r²SCAN+U+V (U and V by linear response) run on Fe₂SnS₄ (iron tin sulfide) (space group Pnma, No. 62), element: Fe finished: highest r2SCAN+U+V on-site magnetic moment = 3.60 Bohr magnetons